formula & space group & case & functional & surface energy σ [J/m²] \\
\hline
Ca$_2$CrN$_3$ & P$\bar{1}$ & (100)-oriented surface, slab thickness = 4.7 Å & HSE & 0.89 \\